{"compound": "Li2IrZn", "space_group": "F-43m", "system": "(331) surface", "method": "DFT (r2SCAN)", "E_surf [J m⁻²]": 1.13}
{"compound": "trigonal cesium hafnium phosphide CsHf2P3", "space_group": "P-3m1", "system": "(0001) facet", "method": "r2SCAN+rVV10", "E_surf [J m⁻²]": 0.55}
{"compound": "orthorhombic Sr-Cu compound SrCu", "space_group": "Pnma", "system": "(001) facet", "method": "DFT (r2SCAN)", "E_surf [J m⁻²]": 0.59}
{"compound": "orthorhombic CsBeBN2", "space_group": "Fmmm", "system": "(111) facet", "method": "r2SCAN+rVV10", "E_surf [J m⁻²]": 0.50}
{"compound": "orthorhombic scandium aluminum nitride ScAl2N3", "space_group": "Cmc21", "system": "(110) facet", "method": "DFT (r2SCAN)", "E_surf [J m⁻²]": 2.01}
{"compound": "hexagonal praseodymium nickel antimonide PrNiSb", "space_group": "P63/mmc", "system": "(20-23) facet, no spin", "method": "DFT (r2SCAN)", "E_surf [J m⁻²]": 1.14}
{"compound": "cubic Ac-Pd compound AcPd", "space_group": "Fm-3m", "system": "(100) facet", "method": "DFT-PBE", "E_surf [J m⁻²]": 0.57}
{"compound": "rhombohedral Li-La-Rh compound Li2La3Rh7", "space_group": "R-3m", "system": "(10-14) facet", "method": "DFT (r2SCAN)", "E_surf [J m⁻²]": 1.42}
{"compound": "tetragonal strontium nickel germanide SrNi2Ge2", "space_group": "I4/mmm", "system": "(101) facet, no spin", "method": "DFT-PBE", "E_surf [J m⁻²]": 0.95}
{"compound": "D1a MoNi4", "system": "(121) facet, no spin", "method": "DFT (r2SCAN)", "E_surf [J m⁻²]": 2.50}
{"compound": "orthorhombic Ni2Si", "system": "(102) facet, no spin", "method": "DFT (r2SCAN)", "E_surf [J m⁻²]": 2.17}
{"compound": "UTiO5", "space_group": "P2221", "system": "(010) surface", "method": "r2SCAN+rVV10", "E_surf [J m⁻²]": 0.93}